Within r2SCAN, orthorhombic La₂Al₃Si (Pmm2) is found to have a density of 4.40 g/cm³, an energy relative to the most stable decomposition products of 8 meV/atom, an atomization energy per atom of 4.52 eV/atom and a density of states at the Fermi energy of 0.38 per eV per atom. Within revTPSS, orthorhombic Ta₃W (Immm) is found to have a density of 17.67 g/cm³ and a density of states at the Fermi energy of 0.89 per eV per atom.